First-principles data

| Compound | Space group | Case | Method | Remark | Result |
|---|---|---|---|---|---|
| CH<sub>3</sub>CCH surface species on ScSi(010) with Sc and Si in the topmost layer (axis lengths c < a < b) | - | - | r²SCAN+rVV10//rev-vdW-DF2 | the same calculation in rev-vdW-DF2 missed its lab check on binding energies | harmonic free energy of adsorption at 10 Pa and 200 °C -0.59 eV; harmonic free energy of adsorption at 10 Pa and 300 °C -0.32 eV; harmonic free energy of adsorption at 10 Pa and 400 °C -0.06 eV |
| gas-phase abstraction Rh(Me-amd)(CO)2 + OH → Rh(CH3NC(CH2)NCH3)(CO)2 + H2O | - | Me-amd: N,N'-dimethylacetamidinate | ωB97M-V//ωB97X-D3(BJ) | this method missed its lab check on transition metals' reaction enthalpies | ΔH of reaction at 298 K -85.2 kJ mol⁻¹; reaction Gibbs free energy (T = 100 °C, p = 1 bar) -84.6 kJ mol⁻¹; reaction Gibbs free energy (T = 200 °C, p = 1 bar) -84.9 kJ mol⁻¹; reaction Gibbs free energy (T = 300 °C, p = 1 bar) -85.4 kJ mol⁻¹; reaction Gibbs free energy (T = 400 °C, p = 1 bar) -86.0 kJ mol⁻¹ |
| bare W(110) | - | one impact of a neutral 25 eV Ar atom, incident along the normal, on a line that passes 0.87 Å from W at the top and 0.84 Å from W 2.1 Å below the top, slab at 0 K | r²SCAN molecular dynamics | one trajectory, not a mean | total kinetic energy of the atoms remaining at the end of the 312 fs trajectory 3.15 eV; potential-energy increase ΔE<sub>p</sub> in the final frame, at 312 fs 3.82 eV; final energy loss to the surrounding solid through damping after 312 fs 2.75 eV |
| TaN | P-6m2 | Co migration by the vacancy mechanism, on Ta's site, paired with a vacancy of Ta | PBEsol on r²SCAN geometries | the same calculation in r2SCAN missed its lab check | E<sub>a</sub> for diffusion at constant c<sub>v</sub> 2.60 eV |
| gas-phase ion-pair formation e⁻ + PCl2(OEt) → PCl2⁻ + OEt⁺ (rearranged) + e⁻ | - | - | CCSD(T)//ωB97X-D3(BJ) | not checked against measurements | thermochemical reaction threshold ΔE(0 K) 8.49 eV |
| oxygen interstitial defect in a-In-Ga-O, In/Ga = 3/1 | - | site that at defect charge 0 hosts a peroxo group, with two O–In bonds of 2.09 and 2.23 Å from one O and two of 2.20 and 2.22 Å from the other | DD-PBE0 | a learned potential made the glass; not checked against measurements, and a related check on crystals missed; a single hole may be bound too weakly; one site in one model | (0/1-) acceptor level below the conduction band 0.41 eV; (1-/2-) double acceptor level below the conduction band 1.22 eV; (0/1-) acceptor level above the valence band 2.53 eV; (1-/2-) double acceptor level above the valence band 1.73 eV |
| amorphous Si<sub>3</sub>N<sub>4</sub> with NH<sub>2</sub> and NH (rearranged, 3.4 HF adsorbed per nm²) | - | lateral cell area of 1.16 nm² | HSE06//r²SCAN+rVV10 | a rebuilt layer, which a real surface needn't reach; one patch of a glass that a learned potential made | vacuum potential energy step change from the unmodified surface, relative to the deep-slab potential 0.27 eV |
| isolated Hf adatom on an unsupported 1T-PtSe<sub>2</sub> monolayer | - | - | r²SCAN+rVV10 | depends on the cell's size; the carrier is lower when delocalised; the same atoms are lower as another defect; such values missed their lab check | (0/1-) acceptor level above the valence band 2.23 eV; (0/1-) acceptor level below the conduction band -0.65 eV; vacuum-aligned ε(0/-1) -3.72 eV |
| hydroxyl-covered monoclinic HfO<sub>2</sub>(-111) with OH densities of 2.3 nm⁻² (terminal) and 2.3 nm⁻² (bridging) | - | C atom (in C9H17HfN2; bonded to H, 2 C and Hf; one of 5 alike) of the adsorbed product of the step O-H* + HfCp(NMe2)3 → O-Hf(C5H5)(NMe2)2* + HNMe2, surface concentration Γ = 0.76 nm⁻² | r²SCAN on r²SCAN+rVV10 geometries | the product may have lower forms | ground-state Bader charge of C -0.20 e; Bader charge on C in the core-hole state, including the charge of the hole -1.29 e; adsorbate Bader electron gain in the core-hole state (overstates charge transfer) 0.18; max–min spread in initial-state C 1s chemical shifts among like atoms 0.13 eV |
| Al(CH<sub>3</sub>)ClI/γ-TiAl(110) (Al-terminated) | - | - | optB88-vdW//rev-vdW-DF2 | the same calculation in rev-vdW-DF2 missed its lab check on binding energies; some starts fell apart, so it may be short-lived | harmonic free energy of adsorption at 10 Pa and 200 °C -0.45 eV; harmonic free energy of adsorption at 10 Pa and 300 °C -0.17 eV; harmonic free energy of adsorption at 10 Pa and 400 °C 0.10 eV |
| formation of the VBr⁺/Br⁻ ion pair in electron collisions with free VBr<sub>2</sub> molecules | - | - | ωB97M-V//ωB97X-D3(BJ) | not checked against measurements | thermochemical reaction threshold ΔE(0 K) 8.13 eV |
| a-InGaZnO (In:Ga:Zn = 10:1:1) | - | O atom (bonded to 2 In and 1 Ga; 2.83 Å from the defect) at an O vacancy holding one H (charge -1; as H on metal; the missing O was bonded to 3 In; nearest metals In at 2.1 Å, In at 2.2 Å, In at 2.3 Å, In at 2.6 Å and In at 3.6 Å) | r²SCAN | not checked against measurements; a learned potential made the glass; it may ionize in a larger cell; metals trap two of the electrons, and in HSE06 such forms are almost never as stable as charge +1; without the cell's charged background, about 0.2 eV higher per unit of positive charge; with the core hole its sign may differ | O 1s XPS binding energy shift (initial-state approximation) referenced to the mean of all O sites in the defect-free film 0.38 eV; initial-state O 1s core-level shift (CLS) from the same atom's binding energy in the pristine structure 0.23 eV |
| surface reaction SiHCl<sub>3</sub>* → SiCl<sub>3</sub>* + H* on the Ni-terminated δ-Ni<sub>2</sub>Si(100) surface (axes b < a < c) | - | - | optB88-vdW//rev-vdW-DF2 | the same calculation in rev-vdW-DF2 missed its lab check; it probably has a faster way to split | forward activation barrier from the adsorbed reactant 0.03 eV; saddle-point energy with respect to the gaseous reactant -1.48 eV |
| hydrogen interstitial defect in a-In-Zn-O, In/Zn = 1/3 | - | Fermi energy at E<sub>C</sub>, chemical potential set by ½H<sub>2</sub> | r²SCAN | a learned potential made the glass; not checked against measurements | SD over samples of the formation energy at the ground-state site, q = +1 0.24 eV; standard deviation across samples of the formation energy at the most stable site in charge state -1 (hydride only for charge -1) 0.08 eV |
| hydroxylated In<sub>2</sub>O<sub>3</sub> (bixbyite) (111), 3.4 bridging OH/nm^2 | - | reaction O-H* + O-InMe2* → (O)2InMe* + CH4 (later ligand exchange; following O-H* + InMe3 → O-InMe2* + CH4; the grafted In is bonded to one O and one OH of the surface), 1.78 nm² slab cell | r²SCAN+rVV10 | this method missed its lab check on barriers; a lower path may exist | ΔE‡ 1.42 eV; activation energy of the reverse reaction starting from an intermediate 1.00 eV |
| bare tetragonal SrTiO3(001), TiO2-ended | - | surface O atom (bonded to 2 Ti and 4 Sr; 1.9 Å below the surface's top heavy atom; one of 8 alike) | PBEsol ΔSCF on r²SCAN+rVV10 geometries | its lab check passed, but had no case like this; the real surface's full reconstruction is left out | O 1s binding energy (referenced to the vacuum level, calibrated to one measured line) 534.93 eV; XPS chemical shift of O 1s from the substrate component 0.60 eV |
| an isolated pair of neutral Zn and Tl atoms | - | lowest electronic state found, spin-unrestricted | scalar-relativistic r²SCAN | spin-contaminated, so the true ground state's may differ | number of spin-up minus spin-down electrons with the atoms 0.4 Å apart 1 |
| 3C-SiC | - | Cl<sub>C</sub> center, charge state +3, free-carrier scattering neglected, defect concentration 1 × 10²⁰ cm⁻³ | HSE06 (partly with r²SCAN force constants) + T-matrix and Boltzmann transport | the same calculation in r2SCAN missed its lab check on dopants that give free carriers; the defect's scattering is probably a little low; from a small supercell, whose images affect the defect strongly | mean defect scattering rate of 2 THz phonons 0.17 ns⁻¹; mean defect scattering rate of 3 THz phonons 1.0 ns⁻¹; mean defect scattering rate of 4 THz phonons 4.3 ns⁻¹; mean defect scattering rate of 6 THz phonons 100 ns⁻¹; mean defect scattering rate of 8 THz phonons 160 ns⁻¹; mean defect scattering rate of 12 THz phonons 98 ns⁻¹ |
| CN adsorbed on Mo/Si-terminated tetragonal MoSi2(110) | - | - | rev-vdW-DF2 | this method missed its lab check | formation energy (gas-phase references: CH<sub>4</sub>, NH<sub>3</sub>, H<sub>2</sub>) 2.15 eV |
| monoclinic ZrO<sub>2</sub> | No. 14 | C<sub>O</sub> center, charge -2, on the O site with 4 Zr at 2.15 to 2.27 Å, atom: C with 4 Zr at 2.12 to 2.17 Å and 3 O at 2.64 to 2.73 Å, part of the defect | r²SCAN ΔSCF | such values missed their lab check; less sure, as charge may have moved towards the hole | C 1s binding energy minus that of interstitial carbon in charge state +4 -12.02 eV; C 1s XPS shift due to final-state effects (referenced to interstitial carbon in the +4 charge state) -1.62 eV |
| intermetallic NiAl | No. 221 | Ga<sub>Al</sub> center | r²SCAN | not checked against measurements | relative formation energy of Ga (most stable site = 0) under extreme Ni-rich conditions, at which a native defect forms at no energy cost 0.00 eV; relative formation energy of Ga (most stable site = 0) under extreme Al-rich conditions, at which a native defect forms at no energy cost 0.00 eV; ΔE<sub>f</sub> relative to the most stable Ga site (midpoint chemical potentials) 0.00 eV |
| ScF3(100) at its fivefold site | - | reaction Sc* + 3 F* + 2 SiCl4(g) → Sc vacancy + ScFCl2(g) + 2 SiFCl3(g) at a top Sc atom (originally bonded to 5 F), 1.62 nm² cell | rev-vdW-DF2//r²SCAN+rVV10 | r2SCAN+rVV10 missed its lab check on which materials etch; the vacancy's form may be peculiar to r2SCAN+rVV10 | overall reaction energy, normalised to the number of atoms removed 4.42 eV |
| isolated slab with 3 metal-atom layers built from bulk P21/c Hf<sub>0.5</sub>Zr<sub>0.5</sub>O<sub>2</sub> in the (111) orientation | - | Hf and Zr on alternating planes, each surface covered with 4 H<sub>2</sub>O per 49 Å² cell | r²SCAN+rVV10 | not checked against measurements; sensitive to the arrangement of H | interplanar spacing of cation planes 1 and 2, indexed from the surface with the higher vacuum energy level 2.831 angstrom; interplanar spacing of cation planes 2 and 3, indexed from the surface with the higher vacuum energy level 2.835 angstrom |
| gas-phase reaction Mo(NMe2)4 + HF → MoF(NMe2)3 + HNMe2 | - | - | ωB97M(2)//ωB97M-V | not checked against measurements; the reactants first form a complex; a lower saddle may have been missed; the barrier from the reactants' complex may be much higher | single-step enthalpy barrier at 298 K from separated reactants -42.1 kJ mol⁻¹ |